Crystal & Space group & Case & Method & Result \\
\hline
Ta$_{2}$Ti$_{4}$C$_{5}$ & C2/m & - & G₀W₀@r2SCAN & hot-electron lifetime at 2 eV (G0W0) 8.4 fs; electron IMFP at 2 eV (G0W0) 2.2 nm; electron IMFP at 5 eV (G0W0) 0.4 nm; G0W0 hole lifetime at 2 eV 11.5 fs; inelastic scattering length of holes at 2 eV in the G0W0 approximation 3.1 nm \\
Ruddlesden–Popper Zr$_{2}$Ba$_{3}$O$_{7}$ & - & - & harmonic phonons in HSE06 (as a correction to r2SCAN's) & mean phonon wavenumber at the HSE06 level 265 cm-1; HSE06 zero-point energy 49.3 meV per atom; lowest phonon frequency at cell-doubling wavevectors (HSE06, negative if imaginary) 30 cm-1; phonon ω$_{max}$ (HSE06) 792 cm-1; one-dimensional root-mean-square displacement of zirconium at 0 K (HSE06) 0.0316 Å; HSE06-calculated mean force constant of the zirconium sublattice 353 N/m \\
AlFeRh$_{2}$ & Fm$\bar{3}$m & (331) surface plane & DFT-r2SCAN & work function Φ 4.43 eV \\
HfH$_{2}$Te & R3m & gap: HSE06, wavelength: 1550, thickness: 500 & an independent-particle absorption spectrum (r2SCAN+rVV10, shifted to HSE06's gap) & calculated blueshift of the optical absorption onset from the electronic band gap 0.53 eV; refractive index at 1550 nm 4.24; 1550 nm birefringence 0.795 \\
Bi6IrO12 & R-3 & - & DFT-r2SCAN & Λ at κ$_{cum}$/κ$_{L}$ = 0.5 (r2SCAN phonon BTE, 300 K) 15.7 nm; fractional four-phonon contribution to the inverse lifetime of heat-carrying phonons at room temperature from Boltzmann transport theory at the r2SCAN level 13.0 % \\
Ca$_{2}$SrLi$_{4}$Si$_{2}$N$_{6}$ & C2/m & - & Boltzmann equation in the hybrid HSE06 & off-diagonal share of the lattice thermal conductivity at room temperature in an HSE06 BTE calculation 11.38 %; lattice thermal conductivity anisotropy ratio κ$_{max}$/κ$_{min}$ at room temperature (BTE, HSE06) 1.28; lowest directional lattice thermal conductivity at room temperature from the Boltzmann transport equation with HSE06 3.44 W m-1 K-1; HSE06 mean relative line width of the phonon modes at room temperature from the Peierls-Boltzmann equation 2.15 %; average lattice thermal conductivity at room temperature (HSE06) 3.81 W m-1 K-1 \\
Hf2MnIr & Fm-3m & (331) surface, no spin & DFT-r2SCAN & surface energy γ 2.78 J/m^2 \\
NiTeO$_{3}$ & Pnma & - & r2SCAN+U & strongest IR peak wavenumber 599 cm-1; integrated molar absorption coefficient of the strongest IR line 660 km/mol per formula unit; volume-normalized sum of all IR mode intensities 63.96 km/mol per Å³; fraction of the total IR intensity in the strongest line 18 %; frequency of the highest optical mode at q = 0 neglecting LO–TO splitting 696 cm-1 \\
Al$_{3}$ZnSr$_{2}$ & Cm & (20$\bar{1}$) surface plane & DFT-r2SCAN & surface energy γ 0.61 J/m^2 \\
CdAl4As4S & R3m & - & DFT-r2SCAN & Debye sound velocity 3.44 km/s; max. P-wave velocity V$_{P}$ over all directions 6.05 km/s; min. single-crystal sound speed (all directions) 2.52 km/s; acoustic impedance Z (polycrystal) 22.1 MRayl; κ$_{min}$ (Cahill, 300 K) 0.73 W m-1 K-1 \\
WMg$_{3}$N$_{4}$ & Pmn2$_{1}$ & - & time-dependent r2SCAN & TDDFT principal electron energy-loss peak position 19.3 eV \\
In$_{5}$Zn & I4/mcm & - & r2SCAN, with independent particles & film extinction coefficient at 248 nm 2.45; real part of the film's complex refractive index at 248 nm 0.24 \\